gas-phase electron-impact dissociative ionization Si(CF3)2 + e⁻ → CF3⁺ + Si(CF3) + 2e⁻ by PBE0-D3(BJ)//ωB97X-D3(BJ) (remark: not checked against measurements) → thermochemical threshold E_th(0 K) 11.85 eV
the gas-phase ion-pair formation e⁻ + Si(nPr)F2 → Si(nPr)F⁺ + F⁻ + e⁻ by B2GP-PLYP-D3(BJ)//ωB97X-D3(BJ) (remark: not checked against measurements) → thermochemical threshold E_th(0 K) 10.09 eV
dissociative electron capture by gaseous RuOCl to give RuO⁻ and atomic chlorine by CCSD(T)//ωB97X-D3(BJ) (remark: not checked against measurements; some of this molecule's thresholds have a large triples correction; a ground state's spin is unsure) → thermochemical threshold E_th(0 K) 2.16 eV
gas-phase dissociative electron attachment e⁻ + SiEtF2 → SiEtF⁻ + F by r2SCAN-D4//ωB97X-D3(BJ) (remark: not checked against measurements) → thermochemical threshold E_th(0 K) 4.82 eV
Br⁺ fragment ion production via e⁻ + AlBr2 → AlBr + Br⁺ + 2e⁻ in the gas phase by PBE0-D3(BJ)//ωB97X-D3(BJ) (remark: not checked against measurements) → thermochemical threshold E_th(0 K) 14.25 eV
the gas-phase ion-pair formation e⁻ + CrS → Cr⁺ + S⁻ + e⁻ by PBE0-D3(BJ)//ωB97X-D3(BJ) (remark: not checked against measurements) → thermochemical threshold E_th(0 K) 8.08 eV
the gas-phase dissociative electron attachment e⁻ + RuHCl → RuH + Cl⁻ by r2SCAN-D4//ωB97X-D3(BJ) (remark: not checked against measurements; a ground state's spin is unsure) → thermochemical threshold E_th(0 K) 0.06 eV
F⁺ fragment ion production via e⁻ + C2F5I → CF3CFI + F⁺ + 2e⁻ in the gas phase, parent molecule: pentafluoroiodoethane by r2SCAN-D4//ωB97X-D3(BJ) → thermochemical threshold E_th(0 K) 22.26 eV
gas-phase dissociative ionization e⁻ + Hthd → (CH3)3CCCHC(O)C(CH3)3⁺ + OH + 2 e⁻, parent molecule: 2,2,6,6-tetramethyl-3,5-heptanedione (enol) by B2GP-PLYP-D3(BJ)//ωB97X-D3(BJ) (remark: this method's mean absolute error is over its lab check's limit) → thermochemical threshold E_th(0 K) 11.98 eV
the gas-phase dissociative electron attachment e⁻ + PdCpF → PdCp + F⁻ by PBE0-D3(BJ)//ωB97X-D3(BJ) (remark: not checked against measurements; a ground state's spin is unsure; a structure keeps a stray imaginary mode) → thermochemical threshold E_th(0 K) 0.50 eV
gas-phase dissociative ionization e⁻ + ZrCl3(OMe) → ZrCl2(OMe)⁺ + Cl + 2 e⁻ by ωB97M-V//ωB97X-D3(BJ) (remark: not checked against measurements) → thermochemical threshold E_th(0 K) 12.14 eV
dissociative electron capture by gaseous CoOI to give CoO⁻ and atomic iodine by PBE0-D3(BJ)//ωB97X-D3(BJ) (remark: not checked against measurements; a ground state's spin is unsure) → thermochemical threshold E_th(0 K) 1.37 eV
dissociative electron capture by gaseous GeS2 to give GeS⁻ and atomic sulfur by ωB97M-V//ωB97X-D3(BJ) (remark: not checked against measurements) → thermochemical threshold E_th(0 K) 2.03 eV
dissociative ionization of gas-phase SnH3F by electron impact to give SnH2F⁺ + H + 2e⁻ by PBE0-D3(BJ)//ωB97X-D3(BJ) (remark: not checked against measurements) → thermochemical threshold E_th(0 K) 11.14 eV
the gas-phase dissociative ionization e⁻ + IF5 → IF4⁺ + F + 2 e⁻ by CCSD(T)//ωB97X-D3(BJ) (remark: not checked against measurements) → thermochemical threshold E_th(0 K) 13.45 eV
gas-phase dissociative ionization e⁻ + Mo(NtBu)(OH) → Mo(NtBu)⁺ + OH + 2 e⁻ by ωB97M-V//ωB97X-D3(BJ) (remark: not checked against measurements) → thermochemical threshold E_th(0 K) 11.01 eV
electron-induced heterolytic dissociation ZrCl4(CO) → ZrCl4⁻ + CO⁺ in the gas phase by PBE0-D3(BJ)//ωB97X-D3(BJ) (remark: not checked against measurements) → thermochemical threshold E_th(0 K) 12.67 eV
the gas-phase dissociative electron attachment e⁻ + GaH2F → GaH2⁻ + F by PBE0-D3(BJ)//ωB97X-D3(BJ) (remark: not checked against measurements) → thermochemical threshold E_th(0 K) 4.39 eV
gas-phase dissociative ionization e⁻ + MoCl2(NCMe)2 → MoCl(NCMe)2 + Cl⁺ + 2 e⁻, NCMe: acetonitrile by PBE0-D3(BJ)//ωB97X-D3(BJ) (remark: not checked against measurements) → thermochemical threshold E_th(0 K) 17.52 eV
gas-phase dissociative ionization e⁻ + MoO2(OEt) → MoO(OEt) + O⁺ + 2 e⁻ by ωB97M-V//ωB97X-D3(BJ) (remark: not checked against measurements) → thermochemical threshold E_th(0 K) 19.98 eV
dissociative electron capture by gaseous BH3(CO) to give BH2(CO)⁻ and atomic hydrogen by PBE0-D3(BJ)//ωB97X-D3(BJ) (remark: not checked against measurements) → thermochemical threshold E_th(0 K) 2.08 eV
the gas-phase ion-pair formation e⁻ + AlCl3(PMe3) → AlCl3⁻ + PMe3⁺ + e⁻ by r2SCAN-D4//ωB97X-D3(BJ) (remark: not checked against measurements) → thermochemical threshold E_th(0 K) 7.68 eV
dissociative electron capture by gaseous NbO2F to give NbO2⁻ and atomic fluorine by ωB97M-V//ωB97X-D3(BJ) (remark: not checked against measurements; spin-contaminated) → thermochemical threshold E_th(0 K) 4.40 eV
dissociative ionization of gas-phase MoHF2 by electron impact to give MoF2⁺ + H + 2e⁻ by r2SCAN-D4//ωB97X-D3(BJ) (remark: not checked against measurements) → thermochemical threshold E_th(0 K) 11.54 eV